Simulation summary

When a neutral In vacancy (next to 3 Ag, 12 Cu and 1 In) in AgCu8In3 [Cm] (36-atom cell) is calculated with HSE12s, the density of electronic states g(E) within roughly 0.4 eV on either side of the Fermi level is 0.292 states/eV per atom.
When the (100) face of Sr$_{4}$PbSe$_{5}$ [I4/m] (19.6 Å film) is calculated with DFT-r2SCAN, the conduction band minimum below the vacuum level is 2.19 eV.
We ran DFT-PBEsol on a neutral Ca vacancy (6-fold site) in Ca3Pd2 [P4/mbm] (30-atom cell) and found that its density of electronic states g(E) within roughly 0.4 eV on either side of the Fermi level is 0.474 states/eV per atom.
We ran SOGGA11 on neutral Sn on the Ag site (site 1 of 3) in Ag$_{3}$In$_{4}$Sn [P3m1] (32-atom cell) and found that its density of electronic states g(E) within roughly 0.4 eV on either side of the Fermi level is 0.411 states/eV per atom.
We ran DFT-PBEsol on the (10-11) surface of YScO3 [R-3] (18.2 Å film) and found that its E$_{surf}$ is 1.72 J/m2.
When the (010) surface of Rb2Cu2ZrS4 [C2/m] (3.8 Å film) is calculated with DFT-r2SCAN, the conduction band minimum below the vacuum level is 1.72 eV.
When Ga substituting for As in SrFe$_{2}$PAs [I4mm] (1 in 5) is calculated with r2SCAN+SOC, the substitution energy is 1.51 eV.
We ran DFT-r2SCAN on a neutral Zn interstitial in ScNiZn3 [Pm-3m] (30-atom cell) and found that its density of electronic states g(E) within roughly 0.4 eV on either side of the Fermi level is 0.420 states/eV per atom.
We ran DFT-r2SCAN on the (010) face of ordered Ba$_{0.5}$Ca$_{0.5}$O [Pnma] (3.7 Å film) and found that its calculated energy gap is 1.67 eV.
We ran DFT-PBEsol on CaB$_{2}$SiO$_{6}$ [R$\bar{3}$] and found that its K$_{0}$ is 148 GPa.
When a neutral Ag vacancy (site 1 of 4) in Ag$_{2}$Al [Cm] (36-atom cell, Al-rich) is calculated with DFT-HSE06 (remark: doubtful: it includes the strain energy of another functional's geometry), the ΔE$_{f}$ is 0.73 eV.
We ran rev-vdW-DF2 on a neutral Te-on-Bi antisite (site 1 of 3) in Ge2Bi3SbTe8 [P1] (28-atom cell, from the pure elements) (remark: doubtful: it includes the strain energy of another functional's geometry) and found that its ΔE$_{f}$ is 1.21 eV.
When the (11$\bar{2}$0) face of rhombohedral strontium monouranate (5.8 Å film) is calculated with MVS, the calculated smallest direct gap is 2.013 eV.
We ran r2SCAN+D3(BJ) on a free-standing 2D crystal of V$_{3}$Te$_{2}$ [I4/mmm] (1 layer) and found that its density of electronic states g(E) within roughly 0.2 eV on either side of the Fermi level is 0.692 states/eV per atom.
When the (010) face of Mg$_{2}$ZnTe$_{3}$ [Cc] (13.4 Å film) is calculated with HSEsol, the calculated energy gap is 2.94 eV.
When Ba$_{3}$Hf$_{2}$ZrP$_{6}$ [C2/m] is calculated with PET-OMat-S (machine-learned potential), the cell volume per atom is 24.9 Å³/atom.